DFT results

compound	symmetry	method	result
Sr-Al compound Sr7Al13	#164	DFT-r2SCAN	states at the Fermi level per eV per atom of its element (Sr 4d) 0.45; states at the Fermi level per eV per atom of its element (Al 3p) 0.32
Pd-Ag compound Pd4Ag	#71	DFT-r2SCAN	states at the Fermi level per eV per atom of its element (Pd 4d) 1.33; states at the Fermi level per eV per atom of its element (Ag 4d) 0.14
Pd-Cu-Zn compound PdCu5Zn4	#12	DFT-r2SCAN	states at the Fermi level per eV per atom of its element (Pd 4d) 0.20; states at the Fermi level per eV per atom of its element (Cu 3d) 0.091; states at the Fermi level per eV per atom of its element (Zn 3d) 0.007
La2RhPt7Ge	Amm2	DFT-r2SCAN	states at the Fermi level per eV per atom of its element (La 5d) 0.22; states at the Fermi level per eV per atom of its element (La 4f) 0.043; states at the Fermi level per eV per atom of its element (Rh 4d) 0.55; states at the Fermi level per eV per atom of its element (Pt 5d) 0.37; states at the Fermi level per eV per atom of its element (Ge 4s) 0.035; states at the Fermi level per eV per atom of its element (Ge 4p) 0.23
Ti-Ir-Al compound TiIrAl	#194	DFT-r2SCAN	states at the Fermi level per eV per atom of its element (Ti 3d) 0.69; states at the Fermi level per eV per atom of its element (Ir 5d) 0.35; states at the Fermi level per eV per atom of its element (Al 3p) 0.20
Ba2Pd6InGe (barium palladium indium germanide)	#12	DFT-r2SCAN	states at the Fermi level per eV per atom of its element (Ba 5d) 0.22; states at the Fermi level per eV per atom of its element (Pd 4d) 0.19; states at the Fermi level per eV per atom of its element (In 5s) 0.042; states at the Fermi level per eV per atom of its element (In 5p) 0.48; states at the Fermi level per eV per atom of its element (Ge 4s) 0.033; states at the Fermi level per eV per atom of its element (Ge 4p) 0.67
CaFe5Si3 (calcium iron silicide)	#63	DFT-r2SCAN	states at the Fermi level per eV per atom of its element (Ca 3d) 0.24; states at the Fermi level per eV per atom of its element (Fe 3d) 0.59; states at the Fermi level per eV per atom of its element (Si 3p) 0.28
ordered Ta0.5Nb0.5Mn	#225	DFT-r2SCAN	states at the Fermi level per eV per atom of its element (Ta 5d) 0.16; states at the Fermi level per eV per atom of its element (Nb 4d) 0.20; states at the Fermi level per eV per atom of its element (Mn 3d) 0.28